Calculated properties

Al-site-doped AlP (F-43m) with 7.6×10²⁰ Be atoms per cm³ (3.12% of that sublattice) (periodic array of neutral dopants, at the undoped r2SCAN lattice, no spin-orbit coupling) was studied in HSE06 on r²SCAN geometries (remark: not checked against measurements), where its penetration of the Fermi level into the valence band of the impurity-free host with as many holes in a uniform negative background equals 0.139 eV. Within r²SCAN on HSE06 geometries, B on C's site next to Ge on Si's site in 4H-SiC [P63mc] (4H polytype, charge +1, spin 1, on the hexagonal site of Si and the quasi-cubic site of C, about C1 symmetry, nucleus: Si with 3 C at 1.87 to 1.89 Å and 1 B at 1.99 Å, 1.99 Å from the atom with the most spin) (remark: the ground state is unsure) is found to have a Voronoi spin population of the atom of 0.070 electrons. Within PBEsol on HSE06 geometries, the hafnium–calcium complex (Hf_Ga–Ca_Ga) in β-gallia [#12] (charge +1, spin 1/2, on the Ga site with 6 O at a mean 2.00 Å and the Ga site with 6 O at a mean 2.00 Å, about C1 symmetry, nucleus: Ca with 6 O at 2.15 to 2.31 Å, part of the defect, 2.29 Å from the atom with the most spin) is found to have a ⁴³Ca nuclear quadrupole coupling constant of -2.91 MHz and a Voronoi spin population of the atom of -0.002 electrons. threefold-coordinated Si (three Si neighbours) with added SH, close to the interface of Si2N2O on Si(001) (1.0 Å into the Si from interface 2) was studied in DFT-r2SCAN (remark: one site in one model; the site was built around H, so may be tight; a lower structure may be missing; its depth differs with its charge; not checked against measurements), where its binding energy (positive if bound) relative to a free SH radical, charge 0 before and after equals 1.66 eV, its binding energy of SH (positive for bound) referenced to the free SH radical, EF at the valence-band maximum of Si equals 1.66 eV, its Eb relative to an isolated SH radical (positive if bound), EF at midgap of Si equals 1.66 eV and its SH binding energy vs. the free radical, positive when bound, EF at the Si CBM equals 1.58 eV. Within DFT-r2SCAN, the substitutional-interstitial Ti-N pair (Ti on the Ru site) in ruthenium metal [#194] (96-site supercell, 3.36 Å apart, sharing 3 host neighbours, N beside 6 Ru) is found to have an excess relaxation volume of the pair over the two separated defects combined of -0.2 Å^3, a maximum host-atom displacement of 0.13 Å, a Ti Bader charge of 1.42 e, a shortest Ti-Ru interatomic distance of 2.63 Å, a displacement of Ti from the ideal lattice site of 0.05 Å and a N Bader charge of -1.09 e. the gas-phase protolysis MoO2Br2 + CH3CH2OH → MoO2(CH3CH2O)Br + HBr was studied in ωB97X-D3(BJ), where its reaction entropy ΔSr (298 K, 1 bar) equals -15.5 J/(mol K) and its zero-point energy correction to the reaction enthalpy equals -11.0 kJ/mol. the reaction CH3COOH + Zr(OH)3(OZr(OH)3) → Zr(OH)3(OC(O)(CH3)) + Zr(OH)4 in aqueous solution (undissociated molecules at 1 mol/L in pure water, no explicit solvent) was studied in r²SCAN-D4/SMD//B3LYP-D4 (remark: checked against only a few measurements), where its Gibbs free energy change for the reaction at 25 °C equals 12.6 kJ/mol. One impact of a neutral 25 eV Ar atom on pristine Al(100) (incident along the normal, on a line that passes 1.06 Å from Al at the top and 1.96 Å from Al at the top, slab at 0 K) was studied in r²SCAN molecular dynamics (remark: one trajectory, not a mean), where its final kinetic energy Ek of the atoms left behind after a 346 fs simulation equals 3.72 eV, its final potential energy gain after 346 fs equals 5.23 eV and its energy transferred to the surrounding solid, modelled by damping, over the full 346 fs trajectory equals 14.62 eV.